First-principles data

a free-standing (110) film of 6 cation layers cut from tetragonal (P42/nmc) HfO2, indexed on a 3.6 × 3.6 × 5.2 Å cell, with 1 × (O replaced by 2 F) on each face per 26 Å² cell | r2SCAN+rVV10 (remark: the same calculation in HSE06 missed its lab check; it may have no barrier to the lower form; only metastable; the k-mesh can miss a band edge) | ionisation energy (from the bulk band edge, face with the higher vacuum level): 8.70 eV | ionisation energy (from the bulk band edge, face with the lower vacuum level): 8.57 eV
substrate-free Hf0.5Zr0.5O2 film with a thickness of 6 cation layers, cut parallel to the (001) plane of the polar Pca21 crystal, polar axis c, Hf and Zr in alternate planes, at +1.5% biaxial strain, bare, faces named by its polarization as cut | one-shot HSE06 on r2SCAN+rVV10 orbitals and geometries (remark: not checked against measurements; the film left that phase as it relaxed, and what it became depends on the search; the k-mesh can miss a band edge) | ionisation energy (polarization's positive face): 8.33 eV | ionisation energy (polarization's negative face): 8.33 eV | electron affinity (polarization's positive face): 3.11 eV | electron affinity (polarization's negative face): 3.11 eV | computed band gap (counting any surface states): 5.22 eV
substrate-free ZrO2 film with a thickness of 5 cation layers, cut parallel to the (111) plane of the polar Pca21 crystal, bulk P along [001], NH-substituted surfaces (2 O replaced per 46 Å² on each) | r2SCAN+rVV10 (remark: the same calculation in HSE06 missed its lab check; sensitive to the arrangement of H; the k-mesh can miss a band edge) | ionisation energy (from the bulk band edge, polarization's positive face): 5.47 eV | ionisation energy (from the bulk band edge, polarization's negative face): 6.88 eV